Simulation summary

Task: estimate the PBEsol result for Hf$_2$ZrTiN$_4$ (Cm) (-1.5% biaxial strain in the (010) plane).
Answer: a-axis lattice constant 10.25 Å, length of lattice vector b 3.179 Å, unit-cell edge length c 5.380 Å, ρ 10.62 g/cc, average nearest-neighbor distance ⟨d$_{NN}$⟩ 2.169 Å and minimum distance from Hf to its nearest neighbors 2.168 Å